Computed values

When BeHgS2 (space group I-42d) is calculated with HSE, the electron effective mass is 0.25 m_e. We ran EV93 on Ga2Ba2O5 (space group C2/m) and found that its electron effective mass is 0.39 m_e. When InSiP (space group R3m) is calculated with r²SCAN (remark: doubtful), the electron effective mass is 0.19 m_e. We ran HSE on B2CS (space group I-42d) and found that its electron effective mass is 0.35 m_e. We ran GGA-PBEsol on Cs2AgRhH6 (space group P-3m1) (remark: doubtful) and found that its electron effective mass is 1.16 m_e. We ran PBEsol+D3 on LiInO2 (lithium indium oxide) (space group R-3m) and found that its electron effective mass is 0.31 m_e. We ran LDA on Cs4IF3 (space group Pm-3m) and found that its electron effective mass is 0.42 m_e. We ran LDA+U on SnMg2GeO6 (space group C2/m) and found that its electron effective mass is 0.27 m_e. We ran GGA-PBEsol on TlIn2RbSe4 (space group P-6m2) and found that its electron effective mass is 0.28 m_e. When In2CaS3O (space group Cm) is calculated with r²SCAN, the electron effective mass is 0.29 m_e. When Li4RaSb2 (space group R-3m) is calculated with r²SCAN, the electron effective mass is 0.36 m_e. When Pb4S3Se (space group C2/m) is calculated with GGA-PBEsol (remark: doubtful), the electron effective mass is 0.13 m_e. We ran HSEsol+SOC on InAl3P2Sb2 (space group Cm) (remark: doubtful) and found that its electron effective mass is 0.30 m_e. We ran WC on ordered Ga0.2Al0.8N (space group Imm2) (remark: doubtful) and found that its electron effective mass is 0.37 m_e. We ran GLLB-SC on BeZn3S4 (space group I-42m) and found that its electron effective mass is 0.25 m_e. We ran r²SCAN+D3(BJ) on Nb2W2O11 (space group R-3m) and found that its electron effective mass is 0.71 m_e. We ran r²SCAN+rVV10 on Mn2PbI6 (space group C2/m) and found that its electron effective mass is 1.30 m_e. We ran r²SCAN+rVV10 on Al2CuAgTe4 (space group I-42m) and found that its electron effective mass is 0.15 m_e. When AlNbO4 (aluminum niobate) (space group Pnc2) is calculated with r²SCAN (remark: doubtful), the electron effective mass is 3.25 m_e. When RbK2P (space group Fm-3m) is calculated with GGA-PBEsol, the electron effective mass is 0.15 m_e. When InAlSc2O6 (space group P2_1/c) is calculated with GGA-PBEsol, the electron effective mass is 0.56 m_e. When SnCeO4 (space group P4/nmm) (superlattice with 2/2 periodicity) is calculated with HSE, the electron effective mass is 0.32 m_e. When GaIn2N3 (space group P-3m1) (constrained to the Sc2GaN3 lattice) is calculated with GLLB-SC, the electron effective mass is 0.16 m_e. We ran optB86b-vdW on NaBr3 (sodium tribromide) (space group P-1) (remark: doubtful) and found that its electron effective mass is 0.42 m_e.